First-principles data

[PBEsol ΔSCF on r2SCAN geometries] 4H-SiC, nearest-neighbor Sc_Si–C_Si pair, 4H polytype, charge -1, on the Si site with 4 C at 1.88 to 1.89 Å, atom: Sc with 4 C at 2.10 to 2.15 Å, part of the defect (remark: such values missed their lab check, which had only other elements): Sc 2p BE shift referenced to the scandium-on-silicon defect with charge -1 = -0.04 eV
[r2SCAN ΔSCF on r2SCAN+rVV10 geometries] dried amorphous SiO2, with strained, exposed Si and 1.4 free OH per nm², surface Si atom (bonded to 4 O, and to O of the adsorbate; 1.5 Å below the adsorbate-free surface's top heavy atom) beside intact adsorbed O3, coverage 0.69 per nm² (remark: its lab check passed, but had no case like this; one small patch, and a learned potential made the glass; the surface is metastable, as it has a lower form): Si 2p3/2 initial-state shift vs. the substrate line = 0.91 eV
[ωB97M-V/SMD//B3LYP-D4] first transition state in the aqueous cleavage of the Ge-O bond of Ge(OH)3-OSiH3 (a cluster model of SiGe's oxide) by HF2⁻, 6 further explicit waters, etchant at 1 mol/L, associative path; at this point: Ge-F forms: WBI of the Ge–O bond to the leaving group = 0.68, net atomic charge of the germanium centre from intrinsic atomic orbitals = 1.75 e, charge of the departing O atom in the intrinsic atomic orbital basis = -1.00 e, Wiberg bond order of the Ge–F bond being formed = 0.16
[r2SCAN with semicore states] amorphous phase of In-Ga-Zn-O with 3:2:1 cation stoichiometry, O atom (bonded to 1 In, 1 Ga and 1 Zn at 1.84 to 2.15 Å), pristine structure from quench run 7 (remark: such values missed their lab check; a learned potential made the glass): ¹⁷O quadrupolar coupling constant C_Q = 4.02 MHz
[HSE06 on r2SCAN geometries] amorphous In-Zn mixed oxide with a molar In-to-Zn ratio of 1:1, Zn atom (bonded to 4 O; 2.94 Å from the defect) at an O vacancy (charge +2; the missing O was bonded to 2 In and 2 Zn; nearest metals Zn at 2.4 Å, In at 2.5 Å, Zn at 2.7 Å, In at 2.8 Å and Zn at 2.9 Å) (remark: such values missed their lab check; a learned potential made the glass; the sign means little, as η is near 1): C_Q(⁶⁷Zn) = -23.0 MHz
[r2SCAN] amorphous Ga-Zn mixed oxide with a molar Ga-to-Zn ratio of 1:2, O atom (bonded to 1 Ga and 2 Zn; to 1 Ga and 3 Zn without the defect; 2.89 Å from the defect) at an O vacancy holding one H (charge +1; as H on metal; the missing O was bonded to 3 Ga; nearest metals Ga at 1.8 Å, Ga at 1.9 Å, Ga at 2.5 Å, Zn at 3.4 Å and Zn at 3.6 Å) (remark: such values missed their lab check; a learned potential made the glass; includes a lasting rearrangement of the glass): ¹⁷O quadrupolar coupling constant C_Q = 5.76 MHz, η_Q = 0.29
[RPBE//rev-vdW-DF2] the reaction CH3NC(CH3)NC* → CH2NC(CH3)NC* + H* on Co(0001) (remark: not checked against measurements): energy change of the surface reaction, each species adsorbed on its own = 0.43 eV
[G0W0@ωB97X-D3(BJ)//ωB97X-D3(BJ)] gaseous Ir(PF3)4, name: tetrakis(trifluorophosphine)iridium (remark: not checked against measurements): electron binding energy of occupied level 7, numbered downward from the highest with degenerate levels taken together = 13.6 eV, electron binding energy of occupied level 8, numbered downward from the highest with degenerate levels taken together = 13.8 eV, electron binding energy of occupied level 9, numbered downward from the highest with degenerate levels taken together = 14.7 eV, electron binding energy of occupied level 10, numbered downward from the highest with degenerate levels taken together = 15.0 eV, electron binding energy of occupied level 11, numbered downward from the highest with degenerate levels taken together = 15.7 eV, electron binding energy of occupied level 12, numbered downward from the highest with degenerate levels taken together = 15.8 eV